At the ωB97X-D3(BJ) level, the product complex of the gas-phase protolysis Cu(dmap)2 + HCOOH → Cu(HCOO)(dmap) + Hdmap (doublet; Hdmap: 1-dimethylamino-2-propanol, dmap: 1-dimethylamino-2-propoxide) shows a H–O distance (bond formed in the reaction) of 0.99 Å and a Mayer bond order (MBO) of the H–O bond created during the reaction of 0.86. According to hybrid DFT (HSE06), substitutional Ru on the Ga site in cubic GaAl$_3$P$_4$ in P-43m (an ordered alloy) has a highest thermodynamically stable charge state of 1 e. According to r2SCAN molecular dynamics, one impact of a neutral 50 eV Ar atom on uncovered (-111) face of HfO$_2$ in the monoclinic phase (incident at 30° from the normal, on a line that passes 1.97 Å from O 1.0 Å below the top and 0.48 Å from Hf 1.5 Å below the top, slab at 0 K, depths below the host's highest atom, negative above it) (remark: one trajectory, not a mean) has a projectile kinetic energy at 0.8 fs of 50.02 eV, a projectile kinetic energy at 5 fs of 50.03 eV, a projectile kinetic energy at 9.2 fs of 49.99 eV, a projectile kinetic energy at 13.4 fs of 49.77 eV, a projectile kinetic energy at 17.6 fs of 48.92 eV and a projectile kinetic energy at 21.9 fs of 44.11 eV. At the r2SCAN+rVV10 level, Co3 cluster adsorbed on monolayer MoTe$_2$ (lowest flat-lying form) (remark: the program warned about an electronic state; the flat form isn't level) shows a shortest Co-Co bond length in the cluster of 2.32 Å, a d$_{min}$(Te_surf) of 2.40 Å, a net Bader charge of the cluster of 0.30 e, a Hirshfeld-partitioned net spin moment on the supported cluster of 5.0 Bohr magnetons and an adhesion energy of the cluster to the support, without cluster relaxation energy (positive = attractive) of 3.53 eV. According to DFT (r2SCAN), heavily doped ZnTe (F-43m) with 1.56% substitution of Zn by Na ([Na] = 2.8×10²⁰ cm⁻³) (periodic array of neutral dopants, at the undoped r2SCAN+rVV10 lattice, no spin-orbit coupling) (remark: not checked against measurements) has a position of the L conduction-band minimum relative to E$_c$ before doping of 0.355 eV and a Δ(E$_L$ − E$_c$) of the L conduction valley on doping of -0.002 eV. At the optB88-vdW//rev-vdW-DF2 level, SiH(CH$_3$)$_3$* → Si(CH$_3$)$_3$* + H* on Ir(111) precovered with 1.9 hfac nm⁻² (1.61 nm² cell, hfac: hexafluoroacetylacetonate) (remark: the same calculation in rev-vdW-DF2 missed its lab check on clean surfaces' barriers) shows an activation energy from the adsorbed reactant of 0.04 eV. According to PBEsol on HSE06 geometries, an O vacancy (charge +2; 0.2 Å into the amorphous SiO2 from the interface; nearest its centre are Si at 1.6 Å, O at 1.8 Å and O at 1.8 Å) in a stack of SiO$_2$/Si$_3$N$_4$ stack (remark: atoms' shifts narrowly missed their lab check; one small model of the interface; the defect has rebonded away from its first site) has a defect-induced Si 2p core-level binding-energy shift without final-state effects, for an individual atom 2.8 Å from the defect centre of 1.12 eV, a defect-induced O 1s core-level binding-energy shift without final-state effects, for an individual atom 2.8 Å from the defect centre of 1.26 eV, a defect-induced N 1s core-level binding-energy shift without final-state effects, for an individual atom 2.8 Å from the defect centre of 1.11 eV, a defect-induced O 1s core-level binding-energy shift without final-state effects, for an individual atom 2.9 Å from the defect centre of 1.04 eV, a defect-induced N 1s core-level binding-energy shift without final-state effects, for an individual atom 3.0 Å from the defect centre of 1.22 eV and a defect-induced Si 2p core-level binding-energy shift without final-state effects, for an individual atom 3.0 Å from the defect centre of 1.47 eV. At the PBEsol on HSE06 geometries level, a defect pair of substitutional Si on the Y site and substitutional Si on the Y site in cubic yttrium oxide (charge +1, spin 1/2, on the Y site with 6 O at a mean 2.28 Å and the Y site with 6 O at a mean 2.28 Å, about C1 symmetry, nucleus: Si with 4 O at 1.65 to 1.70 Å, part of the defect, 3.63 Å from the atom with the most spin) (remark: this charge is never the stable one) shows an atomic spin population (Voronoi partitioning) of 0.001 electrons. At the B3LYP-D4/C-PCM level, the aqueous cleavage of the Si-Ge bond of SiH2(GeH3)-GeH3 (a cluster model of SiGe) by HF (2 further explicit waters, etchant at 1 mol/L, associative path) (remark: this method missed its lab check; ωB97M-V's barriers for Ge and SiGe are far above those from measured etch rates) shows a ΔG at 25 °C from the lower to the upper of the two points defining the ωB97M-V barrier of 127.5 kJ mol⁻¹. At the HISS level, Ga vacancy near the pseudomorphic Al$_{0.25}$Ga$_{0.75}$N/GaN(0001) interface (6.2 Å into the GaN from interface 1, the Ga face, (0001), of GaN against Al0.25Ga0.75N, at a site bonded to 4 N) (remark: one site in one model; a metastable level in HSE06; a broken-symmetry spin state; the same calculation in HSE06 missed its lab check) shows an E$_t$ − E$_v$ (+1/0), GaN of 1.35 eV. At the DFT (LDA) level, a one-layer AlGaSSe$_2$ sheet isostructural with α-In$_2$Se$_3$, atomic layers Se-Al-S-Ga-Se counted from the bottom (relaxed from a polar start, fourfold metal below and sixfold above) (remark: not checked against measurements; another form is lower than the polar one) shows a vacuum-aligned VBM (upper-side vacuum) of -6.369 eV and a conduction band edge with respect to the vacuum level above the slab of -5.148 eV. According to DFT-PBEsol, the band of the O-H stretch of weakly hydrogen-bonded OH bonded to Si (the higher in wavenumber of 2 such; 2 modes per cell) at the reacting site before the step O-SiMe3* + SiCl4 → O-SiCl3* + SiMe3Cl (earlier: SiMe3(NMe2) binds at O-H and loses NMe2 as HNMe2) on alpha-cristobalite SiO$_2$ (101) surface carrying 4.9 × 10¹⁴ single silanols/cm² (1.6 nm² cell) (remark: not checked against measurements; rough, from few k-points) has an infrared intensity per cell, sum of the two in-plane polarizations of 880 km/mol. At the DFT (r2SCAN) level, W on Hf's site near the interface of monoclinic HfO2(001) on amorphous SiO2 (1.1 Å into the monoclinic HfO2 from interface 2, at a site bonded to 7 O) (remark: one site in one model; includes a wider rearrangement of the stack; the same calculation in HSE06 missed its lab check) shows a disproportionation energy U_eff for 2 D^q → D^(q+1) + D^(q−1), q = -1 of -0.04 eV and a disproportionation energy U_eff for 2 D^q → D^(q+1) + D^(q−1), q = -2 of 0.62 eV. According to harmonic transition-state theory on r2SCAN+rVV10//rev-vdW-DF2, the reaction NiCp(NO)* + H* → Ni(NO)* + CpH* on Al/Ni-terminated NiAl(110) precovered with 10.7 H per nm² (0.94 nm² cell) (remark: the same calculation in rev-vdW-DF2 missed its lab check on clean surfaces' barriers; the layer rearranges into a higher form than its reference, and a lower one may exist; the path's real top is probably higher; the barrier may be too low, as DFT didn't follow the whole path; a lower path may have been missed; only an estimate, as no saddle converged; may be too fast, as any rise to the separated fragments isn't counted) has a log10 k$_{fwd}$ (s⁻¹ per site, unit coverages) at 200 °C of -11.5, a log10 k$_{fwd}$ (s⁻¹ per site, unit coverages) at 300 °C of -6.8 and a log10 k$_{fwd}$ (s⁻¹ per site, unit coverages) at 400 °C of -3.5. At the harmonic transition-state theory on RPBE//rev-vdW-DF2 level, NH$_2$NH(ads) → NHNH(ads) + H(ads) on the Rh(100) surface shows a log₁₀ of the forward rate constant k$_f$ (s⁻¹) at 200 °C of 6.8, a log₁₀ of the forward rate constant k$_f$ (s⁻¹) at 300 °C of 7.9, a log₁₀ of the forward rate constant k$_f$ (s⁻¹) at 400 °C of 8.7 and a log10(k$_{rev}$/s⁻¹) at 300 °C, per site at unit coverages of 1.0. At the r2SCAN with semicore states level, an O atom (bonded to 2 In and 1 Ga at 1.82 to 2.19 Å) in non-crystalline In-Ga oxide of metal composition In:Ga = 2:1 (defect-free, quenched sample 4) (remark: such values missed their lab check; a learned potential made the glass) shows a nuclear quadrupole coupling constant C_Q of ¹⁷O of 5.27 MHz.